Within r2SCAN shifted to the HSE06 gap, Bi3ZrNbO9 in P21 is found to have an optical absorption edge at 1 μm⁻¹ (direct transitions only) of 4.31 eV, a calculated absorption onset relative to the band gap of 0.22 eV, an optical absorption edge at 10 μm⁻¹ (direct transitions only) of 4.86 eV, an optical absorption coefficient for vertical transitions at a wavelength of 589 nm of 0.00 per μm and an ideal solar cell efficiency for a 0.5 μm thick absorber with direct absorption only of 0.0 %.
BaSF$_6$ in C2 was studied in r2SCAN shifted to the HSE06 gap, where its optical absorption edge at 1 μm⁻¹ (direct transitions only) equals 6.22 eV, its calculated absorption onset relative to the band gap equals 0.16 eV, its optical absorption edge at 10 μm⁻¹ (direct transitions only) equals 6.24 eV, its optical absorption coefficient for vertical transitions at a wavelength of 589 nm equals 0.00 per μm and its ideal solar cell efficiency for a 0.5 μm thick absorber with direct absorption only equals 0.0 %.